Calculated properties

At the PBE level, V6GaP [Pm-3] shows an average volume per atom of 13.0 Å3/atom. At the r2SCAN+rVV10 level, Li13N3S2 [Amm2] shows a mass per unit volume of 1.69 g/cc, a ΔE vs. competing phases of 49 meV atom⁻¹ and an E_coh of 3.07 eV per atom. According to r2SCAN+U, MnBO3 [R-3] has a largest local moment of 4.21 Bohr magnetons, a volume magnetization μ_0M of 1.02 T and an energy of the lowest non-ferromagnetic order relative to the ferromagnetic state of 18 meV per magnetic atom. At the r2SCAN+rVV10 level, AsCl3 [P212121] shows a lattice energy of 60.2 kJ mol⁻¹.